formula & space group & system & method & result \\
\hline
CePt & Cmcm & uniaxial strain ε = +3.6% along [100] & PET-OMat-S (machine-learned potential) & ΔE vs. the undeformed cell 4.696 meV/atom; σ$_{uniaxial}$ (tensile > 0) 1.703 GPa \\
CdHg2S2Se & R3m & -0.75% biaxial strain in the (0001) plane & GAM & ΔE vs. the undeformed cell 1.028 meV/atom; average in-plane normal stress (+ tensile, − compressive) -0.582 GPa \\
SiSn & P6$_{3}$mc & +2% biaxial strain parallel to (0001) & WC & ΔE vs. the undeformed cell 9.277 meV/atom; average in-plane normal stress (+ tensile, − compressive) 2.561 GPa \\
ZrMnIr & Imma & (001) in-plane biaxial strain of +1.5%, no out-of-plane cell relaxation & MACE-MPA-0 (machine-learned potential) & ΔE vs. the undeformed cell 8.211 meV/atom; average in-plane normal stress (+ tensile, − compressive) 5.279 GPa \\
CdSnSeTe & - & 2D sheet, ε$_{biax}$ = +2% in plane & PBEsol & ΔE vs. the undeformed cell 4.030 meV/atom; average in-plane stress (tensile positive) 0.920 N/m \\
SnPt$_{4}$S$_{3}$Se$_{7}$ & P3m1 & -0.75% biaxial strain parallel to (0001) & r2SCAN+D3(BJ) & ΔE vs. the undeformed cell 1.327 meV/atom; average in-plane normal stress (+ tensile, − compressive) -1.355 GPa \\
CaFeNiSi$_{2}$ & I-4m2 & -1% biaxial strain parallel to (001) & MACE-MPA-0 (machine-learned potential) & ΔE vs. the undeformed cell 1.665 meV/atom; average in-plane normal stress (+ tensile, − compressive) -1.738 GPa \\
Ag$_{4}$WO$_{5}$ & I4/m & +2% biaxial strain parallel to (001) & PET-OMat-S (machine-learned potential) & ΔE vs. the undeformed cell 2.992 meV/atom; average in-plane normal stress (+ tensile, − compressive) 1.688 GPa \\